Q: What does non-SCC DFTB (tight binding) give for SiO₂ (C2/c, monoclinic) (uniaxial strain ε = -1.6% along [001])?
A: The energy relative to the unstrained structure is 0.419 meV/atom and the uniaxial stress (tension positive) is -0.595 GPa.

Task: estimate the r2SCAN+SOC result for tetragonal perovskite BaTiO₃ (+1% equibiaxial strain in (100)).
Answer: energy relative to the unstrained structure 1.738 meV/atom and average in-plane stress (tensile positive) 2.087 GPa

Task: estimate the GFN1-xTB (tight binding) result for ordered Si₀.₆₂₅Ge₀.₃₇₅ (P4̄3m, cubic) (+1.2% equibiaxial strain in (111)).
Answer: energy relative to the unstrained structure 3.253 meV/atom and average in-plane stress (tensile positive) 1.858 GPa

Q: What does r2SCAN+rVV10 give for 2H-WSe₂ (+1.2% equibiaxial strain in (0001))?
A: The energy relative to the unstrained structure is 4.103 meV/atom and the average in-plane stress (tensile positive) is 2.691 GPa.